PdTe2 (space group P-3m1), -0.75% uniaxial strain along [0001] | DFT (r2SCAN) | lowest zone-center optical phonon frequency (negative if imaginary) 75.55 cm⁻¹